First-principles data

Ni4P3S5 [R3, No. 146]
functional: MACE-MPA-0 (machine-learned potential)
remark: without LO-TO splitting
maximum zone-center phonon frequency (no LO-TO splitting): 383 cm-1

Cu4OCl2 [I4/mmm, No. 139], at p = 9 GPa
functional: GLLB-SC
calculated smallest valence-to-conduction band gap at the same k-point: 2.076 eV